Task: estimate the r2SCAN on HSE06 geometries result for substitutional Re (Re_Si) in diamond cubic silicon (Fd-3m, no. 227) (charge +1, spin 1, about Td symmetry, nucleus: Re with 4 Si at 2.41 Å, part of the defect and with the most spin) (remark: transition-metal guests' couplings missed their lab check; the orbital term is left out, and may be large).
Answer: isotropic ¹⁸⁷Re hyperfine coupling a 465 MHz and axial ¹⁸⁷Re hyperfine coupling b (A∥ = a + 2b) 0.00 MHz